[HSE06] Ga2AlP3 (I-4m2): computed energy band gap = 2.29 eV
[WC] SrYAl2 (Amm2): DOS within ~0.2 eV of EF = 0.642 states/eV per atom, avg. Fermi velocity vF = 3.254 10⁵ m/s